Calculated properties

Q: What does ωB97M-V//r2SCAN+rVV10 give for diethylzinc adsorbed on a full inhibitor layer of aniline (bound by aniline + OH* → C6H6N* + H2O; 4.2 per nm²), less one molecule per cell, on amorphous HfO2 with 6.7×10¹⁴ OH/cm² (A = 1.19 nm² per cell) (remark: not checked against measurements; one patch of a glass that a learned potential made)?
A: The molecular E_ads, negative for exothermic adsorption is -0.89 eV.

Task: estimate the rev-vdW-DF2//r2SCAN+rVV10 result for Mo(CO)6 adsorbed on a full inhibitor layer of pivalic acid (bound by tBuCOOH → C5H9O2* + ½ H2; 3.9 per nm²), less one molecule per cell, on bare TiN(100) surface (A = 1.78 nm² per cell) (remark: not checked against measurements; its electronic state is in doubt).
Answer: molecular E_ads, negative for exothermic adsorption -0.30 eV